Crystal & Symmetry & System & measured & Method & Remark & Result \\
\hline
TiNbGe2Si2 & C2 & - & - & DFT-r2SCAN & doubtful: it includes the strain energy of another functional's geometry & energy of formation -0.40 eV per atom \\
Cd3S2Se & P3m1 & neutral S vacancy (site 1 of 4), 36-atom cell & - & HSE06@PBE & - & calculated widest gap near the Fermi level 1.537 eV; calculated gap between filled and empty levels 1.537 eV \\
zinc-blende TlBi & - & (110) surface, 9.7 Å thick film & - & DFT-r2SCAN & doubtful: the cells may differ in a second way, such as a distortion that only some of them made, so their differences needn't come from the stated change & surface energy 0.22 J/m² \\
ordered Sn0.5Ge0.5S0.5Se0.5 & R3m & (11-20) surface, 8.0 Å thick film & - & DFT (LDA) & - & ionization potential 4.95 eV \\
AgCu2 & P-3m1 & - & - & PET-OMAD-S (machine-learned potential) & - & volume 13.3 Å³ per atom \\
rutile VO2 & P4_2/mnm & (100) surface, 11.3 Å thick film & VO2 (P21/c): work function 4.81 eV & DFT-r2SCAN & - & work function 6.00 eV \\
ordered Ge1.5Si1.5N4 & Pm & neutral missing Ge atom (VGe) (site 1 of 3), 28-atom simulation cell, with respect to the elemental phases & - & MACE-MPA-0 (machine-learned potential) & - & defect formation energy 8.86 eV \\
Ga2Al3NP4 & Cm & Zn-on-Ga substitution (ZnGa) (next to 4 P), 1 in every 6 substituted & - & DFT (LDA) & - & calculated widest gap near the Fermi level 0.807 eV; calculated gap between filled and empty levels 0.000 eV \\
NiCu3 & R-3m & (11-20) surface, 5.0 Å thick film & - & DFT-PBEsol & - & mean distance to the nearest neighbour 2.405 Å; distance between the film's outermost nuclei 3.617 Å; shortest distance between two atoms 2.354 Å \\
scheelite-type YAsO4 & I4_1/a & Ca-on-Y substitution (CaY), 1 in every 4 substituted & - & mBJ & - & net spin moment of the cell 1 μB; largest spin moment on one atom 0.132 μB \\
Li2AgSn2 & - & slab model of the (001) surface, thickness ≈ 10 Å, indices referred to the ordered cell, Cd substituted for the outermost Li & - & DFT (LDA) & doubtful & density of states within about 0.2 eV of the Fermi level 0.532 states/eV per atom \\
ordered In0.2Ga0.8P & Cm & (010) surface, 7.8 Å thick film & - & HSE06@PBE & - & calculated smallest direct gap 2.194 eV \\